1. Al8P3As5 (Pm), neutral As vacancy (site 2 of 5), 32-atom cell: PBEsol (remark: doubtful) net spin magnetic moment per cell 0.447 Bohr magnetons, maximum spin magnetic moment on a single atom 0.028 Bohr magnetons
2. cristobalite-like BPO$_4$, Sn on the P site ($\mathrm{Sn_{P}}$), 1 in every 5 substituted: PBE lattice constant a 4.527 Å, cell length c 6.851 Å, average distance from the dopant site to its 4 nearest neighbors 1.955 Å, relative change in volume per atom 6.172 %
3. CuPt-ordered Ga$_{0.5}$Al$_{0.5}$As(11$\bar{2}$0) (R3m), t$_{film}$ = 10.1 Å: PBE+D3 (remark: doubtful: it includes the strain energy of another functional's geometry) specific surface energy 0.84 J/m²
4. Hf2SnS6 (C2/m): r2SCAN+rVV10 calculated direct gap E$_g$,dir 1.633 eV